Calculated properties

1. W on a Si site at the Σ5 (310)[001] symmetric tilt grain boundary of CaF2-type CoSi₂, one solute atom per 0.89 nm²: DFT-PBEsol (remark: not checked against measurements; the fracture surfaces are metastable) change in Griffith work of interfacial separation per solute atom (Rice-Wang, negative if embrittling), solute at the energetically preferred site on either fracture surface -1.29 eV